According to optB88-vdW, rhombohedral Al4AuCaGe2 in R-3m (remark: doubtful: it includes the strain energy of another functional's geometry) has a heat of formation of -0.49 eV per atom.

According to optPBE-vdW, orthorhombic CdMgSe3Zn in Imm2 has a heat of formation of -0.88 eV per atom.

According to MS2, orthorhombic Ca2S3Sn in Immm (remark: doubtful: it includes the strain energy of another functional's geometry) has a heat of formation of -1.68 eV per atom.

According to RPA@r2SCAN, Ti2C in R-3m has a heat of formation of -0.67 eV per atom.

According to MACE-MPA-0 (machine-learned potential), cubic GeReRhRu in F-43m has a heat of formation of 0.27 eV per atom.

At the LAK level, Th4N4BrCl3 in I4mm (remark: doubtful: it includes the strain energy of another functional's geometry) shows a heat of formation of -2.49 eV per atom.

According to DFT-HSE06, Ta3ZrW2C3 in P3m1 has a heat of formation of -0.49 eV per atom.

According to DFT-PBEsol, tetragonal Mg6O7Zn in I4/mmm has a heat of formation of -2.62 eV per atom.

At the OFR2 level, tetragonal ordered HgS0.5Se0.25Te0.25 in I-42m (remark: doubtful: it includes the strain energy of another functional's geometry) shows a heat of formation of -0.18 eV per atom.

According to rSCAN, tetragonal CaNNbO2 in P4mm has a heat of formation of -2.52 eV per atom.

According to DFT-r2SCAN, Pb5ZnSe6 in C2/m has a heat of formation of -0.62 eV per atom.

According to MACE-MPA-0 (machine-learned potential), InGaAl2Sb2As2 in Cm has a heat of formation of -0.04 eV per atom.